[r2SCAN] InSb3S6 (Cmc2_1, #36), 2D slab, layer number N = 1: electron effective mass = 0.36 electron masses